First-principles data

r²SCAN on HSE06 geometries run on diamond cubic Si, Au interstitial (Au(i)), charge 0, spin 1/2, about Td symmetry, nucleus: Si with 4 Si at 2.35 to 2.36 Å, 9.74 Å from the atom with the most spin, mean of 12 alike (remark: this charge is never the stable one; probably depends on the cell's size) finished: net spin on the atom (in its Voronoi cell) = 0.005 electrons